| Crystal | Case | Functional | Result |
|---|---|---|---|
| gaseous MoH2Cl3⁺ | triplet, rearranged, cation of: trichlorodihydridomolybdenum | ωB97X-D3(BJ) | minimum internuclear distance r<sub>min</sub>(Mo–H) 1.919 angstrom; minimum internuclear distance r<sub>min</sub>(Mo–Cl) 2.177 angstrom |
| gaseous MoH5⁺ | triplet, rearranged, cation of: molybdenum pentahydride | ωB97X-D3(BJ) | minimum internuclear distance r<sub>min</sub>(Mo–H) 1.647 angstrom |